Calculated properties

| compound | system | method | remark | lower bound on the transition state's imaginary frequency [cm-1] |
|---|---|---|---|---|
| β-Si3N4(0001) with 6.0 Si-H and 6.0 NH per nm² | etch step (*N)2(*NH)SiH + HCl(g) → (*N)(*NH)SiHCl + *NH (HCl breaking the Si-N back bond (to *N)), 1.50 nm² cell | r²SCAN+rVV10 | so low a frequency is only rough | 117 |
| H/Si0.5Ge0.5(100)-(2×1) at a coverage of one H on each dimer atom | etch step (*Ge)(*Si)(*SiH)GeF + HF(g) + H2O(g) → (*Ge)(*Si)GeF2 + *SiH2 + H2O(g) (HF breaking the Ge-Si dimer bond, with H2O as the proton's relay), at the Ge that starts bonded to F at 1.77, Si at 2.40, Si at 2.46 and Ge at 2.44 Å, whose 2.46 Å bond breaks, 1.22 nm² cell | r²SCAN+rVV10 | one random arrangement of the alloy | 234 |
| α-cristobalite SiO2(101) slab terminated by 4.9 single Si–OH groups per nm² of surface | etch step (*NH)Si(CH3)3 + HCl(g) → *NH2 + SiCl(CH3)3(g) (HCl breaking the last Si-N back bond), 1.63 nm² cell | r²SCAN+rVV10 | the saddle covers only a later part of the step; so low a frequency is only rough | 124 |
| Si(100)-(2×1), with one OH and one H on each dimer, and every OH on the same side of the row | reaction O-H* + O-Sn(NMe2)3* → (O)2Sn(NMe2)2* + HNMe2 (later ligand exchange; following O-H* + Sn(NMe2)4 → O-Sn(NMe2)3* + HNMe2; the grafted Sn is bonded to one O of the surface), 1.18 nm² cell | r²SCAN+rVV10 | so low a frequency is only rough | 45 |